Crystal; System; Theory; Remark; Result
splitting of surface-bound Si3H8 into adsorbed SiH3SiH2SiH2 and one hydrogen adatom on the silicon-terminated (110) face of Mo3Si precovered with 7.4 bromine atoms per square nanometer; 1.35 nm² surface supercell; RPBE//rev-vdW-DF2; "the layer rearranges into a higher form than its reference, and a lower one may exist; only an estimate, as no saddle converged"; "reverse activation barrier from the separately adsorbed products 0.98 eV; energy of the transition state relative to the gas-phase reactant 2.31 eV"
the reaction SiH3Cl* → SiH2Cl* + H* on Si-terminated CoSi2(111) precovered with 6.3 CH2CHCH2 per nm²; 1.12 nm² cell; r2SCAN+rVV10//rev-vdW-DF2; "the same calculation in rev-vdW-DF2 missed its lab check on clean surfaces' barriers; the surface itself rearranges; the layer rearranges into a higher form than its reference, and a lower one may exist; the barrier may be too high, as the path starts above the reactants' lowest state; the search may have missed a lower arrangement of the layer; a lower path may have been missed; DFT didn't follow the whole path"; reverse activation barrier from the separately adsorbed products 1.61 eV
surface reaction Si3H8* → SiH3SiH2* + SiH3* over Si-terminated C54-phase TiSi2(111) pre-covered by 1.7 adsorbed C6H6 per square nanometre; 1.82 nm² surface supercell; rev-vdW-DF2; this method missed its lab check on clean surfaces' barriers; "reverse activation barrier from the separately adsorbed products 1.18 eV; energy of the transition state relative to the gas-phase reactant -0.05 eV"
the reaction SiH3Cl* → SiH2Cl* + H* on Si-terminated tetragonal WSi2(112) precovered with 18.5 W per nm²; 1.24 nm² cell; RPBE//rev-vdW-DF2; "an adsorbed state may be short-lived; the surface itself rearranges; the layer rearranges into a higher form than its reference, and a lower one may exist; the layer is metastable; only an estimate, as no saddle converged; a reactant or product has no intact minimum"; reverse activation barrier from the separately adsorbed products 1.36 eV
SiH2I2* ⟶ SiH2I* + I* on a 6.5 nm⁻² I-precovered, Si-terminated TaSi2(10-12) surface; 1.53 nm² surface supercell; RPBE//rev-vdW-DF2; "the surface itself rearranges; the layer rearranges into a higher form than its reference, and a lower one may exist; the barrier may be far too high, as the path may not begin at the reactant's lowest pose; the search may have missed a lower arrangement of the layer"; reverse activation barrier from the separately adsorbed products 0.60 eV
the reaction Ni(dmap)2* → Ni(CH3N(CH3)CH2C(CH3)O)(dmap)* + H* on Al/Ni-terminated NiAl(110) precovered with 4.9 Al(CH3) per nm²; 1.64 nm² cell, dmap: 1-dimethylamino-2-propoxide; optB88-vdW//rev-vdW-DF2; "the same calculation in rev-vdW-DF2 missed its lab check on clean surfaces' barriers; close to its periodic image, so may depend on the cell's size; the barrier may be too high, as the path starts above the reactants' lowest state"; reverse activation barrier from the separately adsorbed products 0.69 eV
decomposition of CH2N* to HCN* + H* on Ru/Si-terminated RuSi(110) in the CsCl structure type, preloaded with 14.4 Si/nm²; 0.97 nm² surface supercell; r2SCAN+rVV10//rev-vdW-DF2; "the same calculation in rev-vdW-DF2 missed its lab check on clean surfaces' barriers; the surface itself rearranges"; reverse activation barrier from the separately adsorbed products 1.19 eV
the reaction NH3* + F* → NH2* + HF* on Mo(321) precovered with 10.8 F per nm²; 1.11 nm² cell; optB88-vdW//rev-vdW-DF2; the same calculation in rev-vdW-DF2 missed its lab check on clean surfaces' barriers; reverse activation barrier from the separately adsorbed products 0.40 eV
the reaction SiH3* → SiH2* + H* on Si-terminated IrSi(011) (axes b < a < c) precovered with 15.3 Si per nm²; 1.57 nm² cell; r2SCAN+rVV10//rev-vdW-DF2; "the same calculation in rev-vdW-DF2 missed its lab check on clean surfaces' barriers; the surface itself rearranges; the layer is metastable"; reverse activation barrier from the separately adsorbed products 1.63 eV
elementary step SiH2Cl2(ads) → SiHCl2(ads) + H(ads) on Ni-terminated δ-Ni2Si(100) (cell axes b < a < c) at Ni precoverage of 22.9 nm⁻²; 1.05 nm² surface supercell; rev-vdW-DF2; "this method missed its lab check on clean surfaces' barriers; the saddle is mainly another motion than the bond's breaking"; "reverse activation barrier from the separately adsorbed products 2.03 eV; energy of the transition state relative to the gas-phase reactant -0.93 eV"
surface reaction Si2H6(ads) → 2 SiH3(ads) on Si-terminated tetragonal MoSi2(112) with 4.8 Cl per nm² coadsorbed; 1.24 nm² surface supercell; RPBE//rev-vdW-DF2; "the surface itself rearranges; the layer rearranges into a higher form than its reference, and a lower one may exist; DFT didn't follow the whole path; further bonds break past the saddle"; "reverse activation barrier from the separately adsorbed products 1.28 eV; energy of the transition state relative to the gas-phase reactant 2.04 eV; energy of the transition state less that on the clean surface, both relative to the gas 1.10 eV"
reaction HCOOH* → HCO* + OH* on Ru(0001) precovered with 1.3 dmpd per nm²; 1.59 nm² cell, dmpd: 2,4-dimethylpentadienyl; rev-vdW-DF2; "this method missed its lab check on clean surfaces' barriers; an adsorbed state may be short-lived"; reverse activation barrier from the separately adsorbed products 0.71 eV
the reaction SiH3CH3* → CH3* + SiH3* on Co/Si-terminated CoSi(100) precovered with 1.9 (Cp) per nm²; 1.56 nm² cell; optB88-vdW//rev-vdW-DF2; the same calculation in rev-vdW-DF2 missed its lab check on clean surfaces' barriers; "reverse activation barrier from the separately adsorbed products 1.08 eV; energy of the transition state relative to the gas-phase reactant -0.07 eV"
the reaction CHC* → C2* + H* on Si-terminated NbSi2(10-12) precovered with 11.7 Si per nm²; 1.53 nm² cell; RPBE//rev-vdW-DF2; "the surface itself rearranges; the layer rearranges into a lower form than its reference; the layer has a lower arrangement that the search missed; the barrier may be too high, as the path starts above the reactants' lowest state; a lower path, on which other bonds change too, may exist"; reverse activation barrier from the separately adsorbed products 1.56 eV
the reaction Ni(dmap)* → Ni* + dmap* on Ni/Si-terminated NiSi(111) precovered with 10.4 O per nm²; 1.16 nm² cell, dmap: 1-dimethylamino-2-propoxide; rev-vdW-DF2; "this method missed its lab check on clean surfaces' barriers; the surface itself rearranges; the layer rearranges into a lower form than its reference; an adsorbed atom has sunk below the surface; the layer has a lower arrangement that the search missed; the search may have missed a lower arrangement of the layer; may include a further rebuilding of the surface; only an estimate, as no saddle converged"; reverse activation barrier from the separately adsorbed products 1.38 eV
CH3CH2I* dissociation to CH2CH2I* and H* on the Ir(111) surface at a Cp precoverage of 1.9 nm⁻²; 1.61 nm² surface supercell; RPBE//rev-vdW-DF2; "the layer has a lower arrangement that the search missed; further bonds break past the saddle"; reverse activation barrier from the separately adsorbed products 0.14 eV
reaction OH* → H* + O* on Al/Rh-terminated RhAl(110) precovered with 5.9 Al(CH3) per nm²; 1.01 nm² surface supercell; optB88-vdW//rev-vdW-DF2; "the same calculation in rev-vdW-DF2 missed its lab check on clean surfaces' barriers; an adsorbed state may be short-lived; the layer rearranges into a higher form than its reference, and a lower one may exist; only an estimate, as no saddle converged"; reverse activation barrier from the separately adsorbed products 0.37 eV
the reaction CH3OH* → CH2OH* + H* on Rh(211) precovered with 9.4 CO per nm²; 1.07 nm² cell; RPBE//rev-vdW-DF2; the barrier may be far too high, as the path may not begin at the reactant's lowest pose; "reverse activation barrier from the separately adsorbed products 0.08 eV; energy of the transition state less that on the clean surface, both relative to the gas 1.08 eV"
reaction SiH3Cl* → SiH2Cl* + H* on Si-terminated MnP-type RhSi(011) (axes b < a < c) precovered with 4.4 CH2CHCH2 per nm²; 1.58 nm² surface supercell; r2SCAN+rVV10//rev-vdW-DF2; "the same calculation in rev-vdW-DF2 missed its lab check on clean surfaces' barriers; the layer rearranges into a higher form than its reference, and a lower one may exist; DFT didn't follow the whole path"; "reverse activation barrier from the separately adsorbed products 1.67 eV; energy of the transition state relative to the gas-phase reactant 0.43 eV"
elementary step AlH(CH3)2* → AlH(CH3)* + CH3* over the Al/Ir termination of IrAl(110) after deposition of 3.9 Al atoms per nm²; 1.02 nm² surface supercell; rev-vdW-DF2; "this method missed its lab check on clean surfaces' barriers; an adsorbed state may be short-lived; the saddle is mainly another motion than the bond's breaking"; reverse activation barrier from the separately adsorbed products 1.87 eV
reaction SiH3CH3* → CH3* + SiH3* on Si-terminated PtSi(011) (axes b < a < c) precovered with 17.7 Pt per nm²; 1.58 nm² surface supercell; optB88-vdW//rev-vdW-DF2; "the same calculation in rev-vdW-DF2 missed its lab check on clean surfaces' barriers; a bond is so stretched that an adsorbate may be little more than its pieces; only an estimate, as no saddle converged"; reverse activation barrier from the separately adsorbed products 1.94 eV